Computed values

Q: What does ωB97X-D3(BJ) give for gaseous TaCl(NH2)⁺ (triplet, cation of: amidochlorotantalum) (remark: a ground state's spin is unsure)?
A: The Ta–Cl distance is 2.215 Å, the Ta–N distance is 1.904 Å and the Cl–Ta–N angle is 120 deg.

Task: estimate the r2SCAN on r2SCAN+rVV10 geometries result for a Si atom (in Cl5Si2; bonded to 2 Cl and Si, and to Si of the surface) of reacted Si2Cl6 (split into Cl5Si2 (on Si) and Cl (on Si)) on bare Si(100) in the p(2×2) buckled-dimer reconstruction (surface coverage 0.85 nm⁻²) (remark: other products may be lower).
Answer: initial-state Bader charge of Si (no core hole) 1.31 e, atoms-in-molecules (AIM) charge on Si with the core vacancy present and its charge counted 0.35 e and screening electrons gained by the adsorbate with the core hole (Bader count, which overstates charge transfer) 0.61

Task: estimate the LC-ωPBE-D3(BJ)/SMD//B3LYP-D4 result for the Si–O bond-breaking reaction of H₃PO₄ with the aluminum silicate cluster Si(OH)₃-OAl(OH)₂(H₂O) in water (3 additional explicit H₂O, etchant at 1 mol L⁻¹, associative reaction path) (remark: this method missed its lab check; the change with temperature is unreliable; the metal has fewer neighbors than in many solids, so may react far more easily than its film; the metal may hold too few waters; forms with a further bridge, which can be much lower, were left out).
Answer: log10 k (Eyring, per bond, k in s⁻¹, 80 °C, 1 M etchant) 4.8 and log10 k (Eyring, per bond, k in s⁻¹, 160 °C, 1 M etchant) 4.0

Task: estimate the rev-vdW-DF2 result for an ordered monolayer of the thiol C12H10S (R-SH → RS* + H*, R = biphenyl-4-yl, H* on a surface anion) on clean (101) facet of anatase-phase TiO₂ (2.58 molecules/nm², 1 per cell) (remark: this kind of calculation missed its lab check; such tilts were far too large).
Answer: chain tilt angle from the surface normal 58 deg

Task: estimate the PBEsol result for P42/nmc tetragonal ZrO₂:(Nb,N), Nb on 3.12% of cation sites, N on 1.56% of anion sites (relaxed lattice parameters and positions (zero stress), one Zr₃₁NbO₆₃N SQS, no configurational averaging) (remark: not checked against measurements).
Answer: shortest lattice parameter of the pseudocubic cell 5.068 Å, b_pc (a_pc ≤ b_pc ≤ c_pc) 5.068 Å and long-axis lattice parameter of the pseudocubic cell 5.179 Å

Task: estimate the PBEsol result for the band of the symmetric C-H stretch of CH3 bonded to C (mixed with the symmetric C-H stretch of CH2 bonded to two C; one mode per cell) at the reacting site after the step O-H* + Si(nPr)Cl3 → O-Si(nPr)Cl2* + HCl on α-cristobalite SiO2(101) with 4.9 single silanols per nm² (1.6 nm² cell) (remark: not checked against measurements; the product may have lower forms).
Answer: per-cell infrared absorption intensity for light polarized normal to the surface 0.4 km/mol

Task: estimate the DD-PBE0 on HSE06 geometries result for the complex formed by hydrogen at an interstitial site and substitutional carbon on the silicon site (Hᵢ–C_Si) in β-Si₃N₄ (charge 0, spin 1/2, about Cs symmetry, nucleus: N with 1 C at 1.44 Å and 2 Si at 1.77 Å, 1.44 Å from the atom with the most spin) (remark: this charge is never the stable one).
Answer: isotropic hyperfine parameter A_iso of ¹⁴N -2.15 MHz, ¹⁴N anisotropic hyperfine constant b (A∥ = a + 2b) 4.45 MHz and spin-up minus spin-down electron count in the atom's Voronoi cell 0.081 electrons

Q: What does r2SCAN give for the bound Cl–vacancy pair, with the vacancy on the Al site, in AlOs in Pm-3m, No. 221 (remark: not checked against measurements; the lone vacancy reconstructs, with one Os atom moved from its own site to a site of Al)?
A: The log₁₀ c_v for 50% Cl trapping at 100 °C (c_v in vacancies per host atom) is -62.3, the log₁₀ c_v for 50% Cl trapping at 400 °C (c_v in vacancies per host atom) is -34.8 and the log₁₀ c_v for 50% Cl trapping at 800 °C (c_v in vacancies per host atom) is -22.1.

Task: estimate the r2SCAN result for wurtzite GaN with Y on 4.17% of the cation sites (stress-free, one quasi-random Ga46Y2N48 cell) (remark: not checked against measurements).
Answer: lattice parameter a 3.210 Å and lattice constant c 5.209 Å

Task: estimate the r2SCAN result for substitutional cobalt on the boron site (Co_B) in cubic BAs (remark: this charge state isn't settled).
Answer: Q_Bader(Co), q = -1 0.26 e

Task: estimate the RPA@PBEsol//r2SCAN+rVV10 result for SiH4 adsorbed on amorphous Al2O3 with 7.2 OH per nm² (coverage 0.90 per nm², intact) (remark: not checked against measurements; one small patch, and a learned potential made the glass; the surface is metastable, as it has a lower form; a bond of the surface opens).
Answer: ΔE_ads (negative means binding) -0.30 eV

Q: What does ωB97M-V//ωB97X-D3(BJ) give for the gas-phase ion-pair formation e⁻ + TiCp(OH)2 → TiCp(OH)⁺ + OH⁻ + e⁻ (remark: not checked against measurements)?
A: The 0 K thermochemical limit for the reaction is 9.18 eV.

Q: What does ωB97M-V//ωB97X-D3(BJ) give for the gas-phase release of a singly charged fluorine cation from IrFCl⁺ to form IrCl (remark: not checked against measurements)?
A: The energy of dissociation at 0 K is 11.77 eV.

Q: What does PBEsol ΔSCF on r2SCAN+rVV10 geometries give for an In atom (in C2H6In; bonded to 2 C, and to O and Ge of the surface) of reacted InMe3 (split into C2H6In (on Ge and O) and CH3 (on Si)) on Si0.5Ge0.5(100), with OH on each dimer's Si and H on its Ge, on alternate sides of the row (coverage 0.82 per nm²) (remark: not checked against measurements; one random arrangement of the alloy; other products may be lower)?
A: The indium 3d5/2 core-electron binding energy relative to that of In bonded to 3 C in an isolated In(CH₃)₃ molecule is -1.76 eV.

Q: What does ωB97M-V//r2SCAN+rVV10 give for H2O adsorbed on a full inhibitor layer of butanethiol (bound by BuSH + OH* → C4H9S* + H2O; 5.6 per nm²) on Cu₂O(100) with 5.6×10¹⁴ cm⁻² bridging OH (copper native oxide model) (slab cell with a surface area of 1.43 nm²) (remark: r2SCAN+rVV10 missed its lab check on layers' densities and losses)?
A: The adsorption energy for molecular (undissociated) adsorption, negative if favourable is -0.14 eV.

Q: What does BEEF-vdW on rescaled rev-vdW-DF2 geometries give for Mo in place of one Ni atom 0.1 Å below the Ni/Si-terminated NiSi(010) surface (axes b < a < c) (remark: the same calculation in rev-vdW-DF2 missed its lab check on pure metals)?
A: The E_sub (Mo from Mo(s), Ni to FM Ni(s)) is 1.29 eV and the ΔE_seg (this site minus the equivalent site at 5.0 Å depth) is -0.28 eV.

Task: estimate the a collision-limit estimate on CCSD(T)//PBE0-D3(BJ) result for the gas-phase reaction Si(NMe2)3(NiPr2) → Si(NMe2)3 + NiPr2 (remark: not checked against measurements).
Answer: maximum possible log10 k∞ at 200 °C, k∞ in s⁻¹ -21.3, maximum possible log10 k∞ at 300 °C, k∞ in s⁻¹ -13.7 and maximum possible log10 k∞ at 400 °C, k∞ in s⁻¹ -8.5

Q: What does ωB97M-V without VV10//ωB97X-D3(BJ) give for gaseous GaI3 (name: gallium triiodide) (remark: not checked against measurements)?
A: The mean static electronic polarizability ⟨α⟩ is 20.3 Å^3.

Task: estimate the transition-state theory on r2SCAN+rVV10 result for the reaction GeH4(g) + H* → GeH3* + H2(g) (exchange with a surface group; the molecule's H atom bonds to the surface group's H atom, and the rest of the molecule stays on the surface) at a surface Al atom on H-covered AlN(0001) surface (3/4 ML H, 1.00 nm² supercell) (remark: not checked against measurements).
Answer: log10(rate/s⁻¹) per free site from the gas at 1 Torr, 1100 °C 3.1, log10(rate/s⁻¹) per free site from the gas at 1 Torr, 1350 °C 3.2, log10(rate/s⁻¹) per free site from the gas at 1 Torr, 1600 °C 3.3, base-10 logarithm of the rate constant (s⁻¹) at 1100 °C, with the adsorbed state as the initial state 8.7, base-10 logarithm of the rate constant (s⁻¹) at 1350 °C, with the adsorbed state as the initial state 9.2 and base-10 logarithm of the rate constant (s⁻¹) at 1600 °C, with the adsorbed state as the initial state 9.6

Task: estimate the RPBE result for the BCC W(110)/FCC Cu(111) contact with 7 × 10¹⁴ atoms/cm² of interfacial oxygen (stacking from bottom to top, 14:18 coincidence cell, strain ≤ 1.3%, close-packed rows rotated by 6° from one crystal to the next) (remark: the same calculation in r2SCAN missed its lab check; an idealized interface).
Answer: smallest work of separation among the possible fracture planes 1.21 J/m2

Task: estimate the r2SCAN with half a core hole result for an O atom (neighbours Ga at 1.81 Å (which has 4 O), In at 2.06 Å (6 O), In at 2.30 Å (6 O); 2.9 Å from the defect) at an O vacancy (charge 0; the missing O was bonded to 1 In and 2 Ga; nearest metals Ga at 1.6 Å, In at 2.2 Å, Ga at 3.1 Å, Ga at 3.7 Å and In at 3.8 Å) in amorphous ternary oxide containing indium and gallium in a mole ratio of 1 to 1 (spectral broadening 1 eV, measured ZnO peak used as the energy calibration standard) (remark: such values missed their lab check; a learned potential made the glass).
Answer: O K-edge absorption onset at a cross section of 0.25 Mb 531.89 eV, O K-edge XAS intensity-weighted average energy (IWAE, 528–548 eV) 538.26 eV, O K-edge NEXAFS peak position (1st of 3) 534.4 eV, energy of the 2nd of 3 maxima in the oxygen K-edge X-ray absorption spectrum 537.2 eV and photon energy at the 3rd of 3 O K-edge absorption maxima 545.0 eV

Q: What does ωB97M-V//ωB97X-D3(BJ) give for the gas-phase dissociation InMe3(NH3)⁻ (in loosely held pieces) → InMe2(NH3)⁻ (as loosely held pieces) + CH3 (remark: not checked against measurements; the ion is at best metastable; a dipole-bound anion wouldn't show in this basis)?
A: The energy of dissociation at 0 K is 1.72 eV.

Task: estimate the harmonic transition-state theory on RPBE//rev-vdW-DF2 result for the reaction AlHCl2* → AlHCl* + Cl* on Al-terminated γ-TiAl(110).
Answer: log10 k_fwd (s⁻¹) at 200 °C 9.0, log10 k_fwd (s⁻¹) at 300 °C 9.7, log10 k_fwd (s⁻¹) at 400 °C 10.1, log10 of the reverse rate constant in s⁻¹ at 300 °C, per site at unit coverages 11.3 and log10 of the reactive sticking coefficient at 300 °C 0.0

Q: What does r2SCAN give for an In atom (bonded to 6 O at 2.12 to 2.24 Å) in amorphous InGaZnO₄ quenched at 3 K/ps (pristine, quenched model 4) (remark: such values missed their lab check, which had only other elements; a learned potential made the glass)?
A: The C_Q (e²qQ/h) of ¹¹⁵In is 103 MHz and the EFG asymmetry parameter η is 0.74.

Task: estimate the ωB97M-V/SMD//B3LYP-D4 with no outer waters result for aqueous [SiF3(OH)3]²⁻ (octahedral, singlet).
Answer: intrinsic atomic orbital (IAO) charge of the Si atom 1.91 e, average IAO charge per F ligand -0.68 e, ⟨q_IAO⟩ of the OH ligands -0.62 e and partial charge on the most positive H atom from intrinsic atomic orbital analysis 0.373 e

Task: estimate the rev-vdW-DF2 result for *Ta(CH₃)₃Cl + *AlH₃Cl → *TaH(CH₃)₃Cl + *AlH₂Cl on Al-terminated Al₃Ta(110) (remark: this method missed its lab check).
Answer: transition-state energy relative to the separately adsorbed reactants 0.60 eV

Q: What does PBE0-D3(BJ)//ωB97X-D3(BJ) give for gaseous IF4 (name: iodine tetrafluoride) (remark: not checked against measurements)?
A: The VIE is 11.46 eV, the adiabatic ionization energy is 9.79 eV, the EA_vert is 3.33 eV, the electron affinity (adiabatic) is 4.65 eV and the VDE (anion) is 5.12 eV.

Q: What does transition-state theory on ωB97M-V//r2SCAN+rVV10 give for the reaction O-H* + Si(nPr)(OMe)3 → O-Si(nPr)(OMe)2* + MeOH (Si(nPr)(OMe)3 = trimethoxy(propyl)silane) on amorphous WO₃ with an OH density of 4.1 nm⁻², as a model of native W oxide (lateral cell area 1.46 nm², under 10 Pa of gas) (remark: r2SCAN+rVV10 missed its lab check on sticking probabilities; a higher saddle may lie on the way; an upper limit; no saddle was found; one patch of a glass that a learned potential made)?
A: The decadic logarithm of the reaction probability per incident molecule at 250 °C is 0.0.

Q: What does r2SCAN+rVV10 give for the reaction O-H* + SiMe3(NMe2) → O-SiMe3* + HNMe2 (first ligand exchange) on hydroxylated monoclinic HfO2(-111), with 2.3 terminal OH, 2.3 bridging OH and 2.3 H2O per nm² (lateral cell size 1.31 nm²)?
A: The TS bond length of the new H-N bond is 1.03 Å, the TS bond length of the new Si-O bond is 2.40 Å, the saddle-point distance R(O···H) of the bond broken in the reaction is 1.91 Å and the saddle-point distance R(Si···N) of the bond broken in the reaction is 1.90 Å.

Task: estimate the harmonic transition-state theory on optB88-vdW//rev-vdW-DF2 result for splitting of cyclo[CH(SiI₃)CHCHCHCH]* into cyclopentadienyl* and SiI₃* on C54-type TiSi₂(111) with Si termination (remark: the same calculation in rev-vdW-DF2 missed its lab check on barriers; a lower path, on which other bonds change too, may exist).
Answer: log10 k_fwd (s⁻¹) at 200 °C 5.5, log10 k_fwd (s⁻¹) at 300 °C 7.1, log10 k_fwd (s⁻¹) at 400 °C 8.3 and log10 of the reactive sticking coefficient at 300 °C -3.2

Task: estimate the HSE06 result for substitutional Mg on the B site (Mg_B) in freestanding monolayer h-BN (remark: depends on the cell's size; not checked against measurements).
Answer: formation energy when neutral (from hcp Mg and α-B) 6.17 eV

Task: estimate the ωB97M-V//r2SCAN+rVV10 result for Sn(NMe2)4 adsorbed on bare Ge(100), with buckled dimers (p(2×2)) (coverage 0.78 per nm², reacted: split into SnC6H18N3 (on Ge) and C2H6N (on Ge), 1 Sn-N bond opened) (remark: the same calculation in r2SCAN+rVV10 missed its lab check; other products may be lower).
Answer: reactive adsorption energy from the gas (negative if exothermic) -4.68 eV